DFT results

KNa5O3 (R-3m, no. 166); r2SCAN+rVV10; formation energy -1.33 eV/atom
RbCrF4 (P4/mbm, no. 127); r2SCAN+U; volume 14.9 Å³/atom
nitrogen dioxide (Cm, no. 8); r2SCAN+D4; magnetic moment 0.00 μB/atom
GdPt2BeSi (I4mm, no. 107); DFT (PBE); largest atomic moment 7.01 μB; magnetisation 0.00 T; size of the spin polarisation at Fermi level 0.0 %; lead of parallel spins over the best other order -24 meV per magnetic atom
beta-lithium iron phosphate; r2SCAN+U+rVV10; formation energy -2.34 eV/atom [measured: LiFePO4 (triphylite, Pnma): formation enthalpy -1616 kJ/mol (298 K)]
GeVBr2Cl2 (I212121, no. 24); r2SCAN+U; largest atomic moment 2.51 μB; magnetisation 0.00 T; lead of parallel spins over the best other order -4.2 meV per magnetic atom
Ba3Sc4O9 (R-3m); r2SCAN meta-GGA; formation energy -3.52 eV/atom
strontium hexafluorosilicate (R-3m, no. 166); G0W0 with the Bethe-Salpeter equation (from r2SCAN); calculated optical gap by G0W0 and the Bethe-Salpeter equation 11.39 eV; energy of the lowest direct exciton by G0W0 and the Bethe-Salpeter equation 11.39 eV; calculated binding energy of the exciton that the optical gap counts 1.42 eV
K3CuMn2Te4 (Cm); r2SCAN meta-GGA; volume 33.6 Å³/atom
YCoTe (F-43m, no. 216); HSE06 hybrid DFT; calculated band gap 1.30 eV
RbBiMgMnO6 (P312, no. 149); r2SCAN+rVV10; volume 16.1 Å³/atom
chalcopyrite-type silver iron sulfide; r2SCAN+rVV10; density 4.63 g/cm³; energy above competing phases 7 meV/atom; cohesive energy 3.98 eV/atom [measured: density 4.53 g/cm³ (chalcopyrite)]
arsenic trioxide (Fdd2, no. 43); HSE06 hybrid DFT; calculated band gap 5.03 eV [measured: As2O3 (phase not stated): band gap 4.0 eV]
LiMnGaAs2 (P-4m2, no. 115); r2SCAN meta-GGA; largest atomic moment 3.95 μB; magnetisation 0.00 T; lead of parallel spins over the best other order -255 meV per magnetic atom
Cs2CdTcCl6 (Fm-3m, no. 225); r2SCAN meta-GGA; largest atomic moment 3.79 μB; magnetisation 0.20 T
Na2ZnSn2S6 (Fdd2, no. 43); r2SCAN+rVV10; density 3.25 g/cm³; energy above competing phases 45 meV/atom; cohesive energy 3.52 eV/atom [measured: density 3.231 g/cm³ (orthorhombic, calculated from X-ray cell)]
Rb2PbMgBr6 (C2/m, no. 12); r2SCAN+rVV10; magnetic moment 0.00 μB/atom
Na3LaZnS4 (R3m, no. 160); r2SCAN+rVV10; volume 22.3 Å³/atom
Sr5(BO3)3Cl (C2221, no. 20); an optimally tuned hybrid (PBE-based, with a spin-orbit correction); calculated excess of the least direct gap over the band gap, by the optimally tuned hybrid 0.12 eV
Ba4TiReO8 (Cmmm, no. 65); r2SCAN meta-GGA; calculated least direct gap 1.22 eV
Fe3O2F5 (Cc, no. 9); r2SCAN+U; density 4.35 g/cm³; energy above competing phases 25 meV/atom
PaP2 (C2/m); r2SCAN meta-GGA; magnetic moment 0.00 μB/atom
bismuth ferrite (P4mm, no. 99); r2SCAN meta-GGA; formation energy -1.47 eV/atom
BaFe2HgAs2 (P4mm, no. 99); r2SCAN meta-GGA; magnetic moment 0.00 μB/atom